molybdenum–indium neutral-atom pair in isolation, Φ = V/V_C, with V_C the bare-nucleus Coulomb repulsion, lowest electronic state found by scalar-relativistic r2SCAN (remark: not checked against measurements) → interatomic screening function at 2.4 Å separation -3.08e-05, interatomic screening function at 2.6 Å separation -6.91e-05
zinc–ruthenium neutral-atom pair in isolation, Φ = V/V_C, with V_C the bare-nucleus Coulomb repulsion, lowest electronic state found by scalar-relativistic r2SCAN (remark: not checked against measurements) → interatomic screening function at 2.2 Å separation -5.53e-05, interatomic screening function at 2.4 Å separation -9.56e-05
an isolated pair of neutral Ca atoms, lowest electronic state found, the interaction energy over the bare nuclei's repulsion by scalar-relativistic r2SCAN (remark: not checked against measurements) → interatomic screening function at 1.8 Å separation 0.00194, interatomic screening function at 2 Å separation 0.00120, interatomic screening function at 2.2 Å separation 0.000799, interatomic screening function at 2.4 Å separation 0.000559, interatomic screening function at 2.6 Å separation 0.000410, interatomic screening function at 2.8 Å separation 0.000270
hydrogen–iron neutral-atom pair in isolation, Φ = V/V_C, with V_C the bare-nucleus Coulomb repulsion, lowest electronic state found by scalar-relativistic r2SCAN (remark: not checked against measurements) → interatomic screening function at 0.05 Å separation 0.698, interatomic screening function at 0.07 Å separation 0.619, interatomic screening function at 0.1 Å separation 0.524, interatomic screening function at 0.125 Å separation 0.463, interatomic screening function at 0.15 Å separation 0.412, interatomic screening function at 0.2 Å separation 0.331
boron–aluminum neutral-atom pair in isolation, Φ = V/V_C, with V_C the bare-nucleus Coulomb repulsion, lowest electronic state found by scalar-relativistic r2SCAN (remark: not checked against measurements) → interatomic screening function at 0.07 Å separation 0.637, interatomic screening function at 0.1 Å separation 0.542, interatomic screening function at 0.125 Å separation 0.476, interatomic screening function at 0.15 Å separation 0.421, interatomic screening function at 0.2 Å separation 0.340, interatomic screening function at 0.25 Å separation 0.285
an isolated pair of neutral He and Be atoms, lowest electronic state found, the interaction energy over the bare nuclei's repulsion by scalar-relativistic r2SCAN (remark: not checked against measurements) → interatomic screening function at 0.6 Å separation 0.130, interatomic screening function at 0.7 Å separation 0.0919, interatomic screening function at 0.8 Å separation 0.0662, interatomic screening function at 0.9 Å separation 0.0495, interatomic screening function at 1 Å separation 0.0390, interatomic screening function at 1.1 Å separation 0.0319
copper–hafnium neutral-atom pair in isolation, Φ = V/V_C, with V_C the bare-nucleus Coulomb repulsion, lowest electronic state found by scalar-relativistic r2SCAN (remark: not checked against measurements; lacks spin-orbit coupling, which matters here) → interatomic screening function at 1.6 Å separation 0.000355, interatomic screening function at 1.8 Å separation 9.07e-05, interatomic screening function at 2 Å separation -5.2e-05, interatomic screening function at 2.2 Å separation -0.000129
an isolated pair of neutral As and Tl atoms, lowest electronic state found, the interaction energy over the bare nuclei's repulsion by scalar-relativistic r2SCAN (remark: not checked against measurements) → interatomic screening function at 0.8 Å separation 0.0122, interatomic screening function at 0.9 Å separation 0.00845, interatomic screening function at 1 Å separation 0.00579